crystal & space group & case & method & remark & result & expt. \\
\hline
rhombohedral YKTe2 & R-3m & at 300 K & r2SCAN+rVV10 & - & intragrain lattice thermal conductivity along a for a grain size of 100 nm 3.4 W/m-K; grain-interior phonon thermal conductivity parallel to b at 100 nm grain size 3.4 W/m-K; κ_L ∥ c (within one 100 nm grain) 1.9 W/m-K & - \\
cubic dysprosium oxide & Ia-3 & - & r2SCAN meta-GGA & - & mean linear expansion coefficient α at 100 K 2.3 10⁻⁶/K; mean linear expansion coefficient α at 200 K 5.0 10⁻⁶/K; mean linear expansion coefficient α at 300 K 6.3 10⁻⁶/K; mean linear expansion coefficient α at 400 K 7.0 10⁻⁶/K; mean linear expansion coefficient α at 500 K 7.3 10⁻⁶/K; mean linear expansion coefficient α at 700 K 7.6 10⁻⁶/K & linear thermal expansion coefficient 7.74 10⁻⁶/K \\
triclinic Au2PtF8 & P-1 & - & r2SCAN+rVV10 & - & average self-force constant of Pt 831 N/m; average self-force constant of Au 325 N/m; average self-force constant of F 153 N/m & - \\
SrCr(PO4)2 & C2/m & - & r2SCAN+U & - & P–O nearest-neighbor distance 1.51 angstrom; Cr–O nearest-neighbor distance 1.83 angstrom; Sr–O nearest-neighbor distance 2.58 angstrom & - \\
monoclinic LuSeO3F & P21/m & free carriers (electrons) & HSE06+SOC & - & maximum power factor divided by relaxation time at 300 K 6.1 ×10¹⁰ W/(m K² s); maximum power factor divided by relaxation time at 600 K 16 ×10¹⁰ W/(m K² s); maximum power factor divided by relaxation time at 900 K 26 ×10¹⁰ W/(m K² s) & - \\
trigonal InCu2YO4 & P-3m1 & hole-type charge carriers & r2SCAN+SOC & The undoped crystal's own electrons and holes change the coefficient by 10 μV/K or more up to 10¹⁸ per cm³ at 600 K and up to 10¹⁹ at 900 K, and the second set's often at heavier doping and lower temperature too. Those values, of which some even have their sign reversed, hang on the gap, and on giving electrons and holes the same relaxation time. r2SCAN usually makes a gap too narrow. HSE06 gives these bands a gap of 1.89 eV & absolute Seebeck coefficient S(T = 900 K) at doping level N = 1e+18 cm⁻³ -202 uV/K; absolute Seebeck coefficient S(T = 900 K) at doping level N = 1e+19 cm⁻³ 525 uV/K; absolute Seebeck coefficient S(T = 900 K) at doping level N = 1e+20 cm⁻³ 477 uV/K; absolute Seebeck coefficient S(T = 900 K) at doping level N = 1e+21 cm⁻³ 279 uV/K & - \\
monoclinic TaGaSrO5 & C2/c & at 600 K & r2SCAN meta-GGA & - & median heat-carrier MFP 7.6 nm; median group velocity of heat-carrying phonons 2.8 km s⁻¹; median τ of heat-carrying phonons 2.5 ps & - \\
tetragonal V2YGdO8 & I-4m2 & at 600 K & r2SCAN meta-GGA & - & intragrain lattice thermal conductivity along a for a grain size of 100 nm 3.0 W/m-K; grain-interior phonon thermal conductivity parallel to b at 100 nm grain size 3.0 W/m-K; κ_L ∥ c (within one 100 nm grain) 3.8 W/m-K & - \\